Calculations on F at the O position adjacent to P at the Si position (F_{O}–P_{Si}) in sinoite (Si2N2O) (charge -1, spin 1/2, about C1 symmetry, nucleus: P with 3 N at 1.74 to 2.13 Å and 1 Si at 2.49 Å, part of the defect and with the most spin) with HSE06 (remark: this charge is never the stable one) yield a N↑ − N↓ in the atom's Voronoi cell of 0.438 electrons, a PAW-sphere s spin population of the atom of 0.016 electrons, a local p-channel spin population (PAW-sphere projection) of 0.240 electrons and a d contribution to the site's PAW-sphere spin magnetisation of 0.032 electrons.
Calculations on an O atom (bonded to 1 In and 2 Ga; 3.19 Å from the defect) at an O vacancy holding two H (charge +2; as one H on metal and a hydroxyl; the missing O was bonded to 2 In and 2 Ga; nearest metals Ga at 1.9 Å, Ga at 2.4 Å, In at 2.5 Å, In at 3.0 Å and In at 3.4 Å) in amorphous In-Ga-Zn oxide (In:Ga:Zn = 2:3:1) with HSE06 on r2SCAN geometries (remark: such values missed their lab check; a learned potential made the glass) yield a ¹⁷O QCC (C_Q) of 6.18 MHz.
Calculations on the reaction Ni(acac)2(g) + 5 AlH(CH3)2(g) → NiAl3(s) + 2 Al(acac)(CH3)2(g) + 5/2 H2(g) + 6 CH3(g) (acac: acetylacetonate) with rev-vdW-DF2 (remark: this method missed its lab check, putting depositions too far uphill) yield an electronic energy change of the reaction, ΔE of 2.34 eV, a Gibbs reaction energy at 200 °C, all gases at 1 bar each of -0.17 eV, a Gibbs reaction energy at 300 °C, all gases at 1 bar each of -0.63 eV and a Gibbs reaction energy at 400 °C, all gases at 1 bar each of -1.07 eV.
With PBEsol, we obtain for the band of the Al-Cl stretch of Cl bonded to Al and Mo (mixed with the Mo-Cl stretch of Cl bonded to Mo; one mode per cell) at the reacting site after the step MoO2Cl2 → MoO2Cl* + Cl* on pristine Al(111) slab (A_cell = 1.1 nm²) (remark: such values missed their lab check in r2SCAN+rVV10; the product may have lower forms) a harmonic vibrational frequency of 358 cm-1.
Calculations on an O atom (bonded to 3 In and 1 Zn; 2.66 Å from the defect) at an O vacancy holding one H (charge +1; as H on metal; the missing O was bonded to 4 In; nearest metals In at 1.9 Å, In at 2.1 Å, In at 2.4 Å, In at 2.6 Å and In at 3.3 Å) in a-InZnO (In:Zn = 2:1) with LAK on r2SCAN geometries (remark: such values missed their lab check; a learned potential made the glass; the sign means little, as η is near 1) yield a ¹⁷O QCC (C_Q) of -2.28 MHz.
With r2SCAN molecular dynamics, we obtain for one impact of a neutral 5 eV F atom on SiO2 (amorphous, 1.4 free OH/nm²) (incidence along the surface normal, lateral distance 0.34 Å to the O atom 0.6 Å below the top and 1.46 Å to the Si atom 1.2 Å below the top, slab temperature 0 K, at peak projectile force) (remark: the total energy wasn't well conserved; one trajectory, not a mean; a learned potential made the glass) a kinetic energy of the projectile of 1.27 eV.
Calculations on Ti(NMe2)4 adsorbed on bare β-Si3N4(0001) (coverage 0.67 per nm², reacted: split into TiC6H18N3 (on N and Si) and C2H6N (on Si), 1 Ti-N bond opened) with HSE06-D3//r2SCAN+rVV10 (remark: not checked against measurements; the surface is metastable, as it has a lower form; other products may be lower) yield a reactive adsorption energy from the gas (negative if exothermic) of -7.34 eV.
Calculations on substitutional P on the Ga site at the Ga-core 30° Shockley partial in GaAs in F-43m (Burgers vector 1/6⟨112⟩, line along ⟨110⟩, glide plane (111), core structure: glide set, with its core atoms paired along the line, one defect per 16.0 Å of line) with HSE06 on r2SCAN geometries (remark: the same calculation in r2SCAN missed its lab check in Si; includes the potential of a charged line, which depends on the cell) yield a defect–dislocation interaction energy at defect charge q = +2, with attraction counted as positive of 1.68 eV and a defect–dislocation interaction energy at defect charge q = +1, with attraction counted as positive of 1.52 eV.
Calculations on the oxidation of the Si-Si bond in the silicon cluster model SiH(SiH3)(OH)-SiH3 by aqueous H2O2/HF (+3 explicit H2O, [preassociated etchant] = 1 M, one-step oxidation) with DLPNO-CCSD(T)/CBS//B3LYP-D4 plus ωB97M-V/SMD solvation (remark: this method missed its lab check) yield a ΔG‡(25 °C, largest rise from reactants or any earlier minimum) of 98.4 kJ mol⁻¹ and a log₁₀(k_TST/s⁻¹) per bond (25 °C, [preassociated etchant] = 1 M) of -4.4.
With HSE06, we obtain for a regular Si atom (as a self-trapping site) near the interface of SiO2 on Si(001) (model 3) (3.4 Å deep in the a-SiO2 layer measured from interface 2, bonded to 4 O) (remark: one site in one model) a total spin magnetization in charge state 0 of 0.00 μB.
With LAK on r2SCAN geometries, we obtain for an O atom (bonded to 2 Ga and 1 Zn; to 1 Ga and 2 Zn without the defect; 2.42 Å from the defect) at interstitial H (charge -1; as H on metal; nearest metals Zn at 1.6 Å, Zn at 1.7 Å, Zn at 2.9 Å, Zn at 3.1 Å and Zn at 3.2 Å) in amorphous InGaZnO_x (In/Ga/Zn molar ratio 1/3/6) (remark: such values missed their lab check; a learned potential made the glass; usually not the lowest form at this charge; includes a lasting rearrangement of the glass) a ¹⁷O QCC (C_Q) of 4.77 MHz.
With RPBE, we obtain for Mg diffusion along the Σ11 (113)[1-10] symmetric tilt grain boundary in fcc Cu (remark: the same calculation in r2SCAN missed its lab check) a relative stability of substitutional Mg (energy above the lowest-energy Mg state there) of 0.00 eV and a relative energy of the substitutional Mg–vacancy pair on Cu sites, referenced to the most stable Mg state there of 0.38 eV.